Calculated properties

At the RPBE ΔSCF on r2SCAN+rVV10 geometries level, a surface Co atom (bonded to 9 Co, and to C and Mo of the adsorbate; 0.1 Å above the adsorbate-free surface's top heavy atom; one of 3 alike) beside the adsorbed product of the step Mo(CO)6 → Mo(CO)5* + CO* on bare Co(0001) surface (adsorbed at an areal density of 1.19/nm²) (remark: its lab check passed, but had no case like this; the product may have lower forms; about the mean of a spin-split line) shows a ΔBE(Co 2p3/2) vs. the substrate peak of -0.12 eV.